Computed values

Compound, Space group, Case, Method, Remark, ⁷³Ge Fermi contact hyperfine interaction [MHz], ⁷³Ge anisotropic hf coupling A_aniso (A∥ = A_iso + 2A_aniso) [MHz]
diamond-cubic Ge, Fd-3m, "interstitial C, at the measured lattice, charge +1, spin 1/2, about C2v symmetry, nucleus: Ge with 4 Ge at 2.43 to 2.45 Å, 5.54 Å from the atom with the most spin, mean of 4 alike", PBEsol on HSE06 geometries, the isotropic part lacks core polarization, -4.24, -0.63